Calculations on a threefold-coordinated Si atom with one dangling bond and three Si neighbours, near the interface between SiO2 and Si(001) (model no. 3) (0.8 Å into the Si from interface 2, total charge 0, reaction: Si• + NH3 → Si-NH2 + H) with r2SCAN+rVV10 (remark: one path at one site in one model; the bonds that change differ from those named; the released atom ends up bonded, not free; not checked against measurements) yield a transition-state energy, E_TS, with the bare neutral dangling bond and NH3 in the gas phase as the energy zero of 0.93 eV.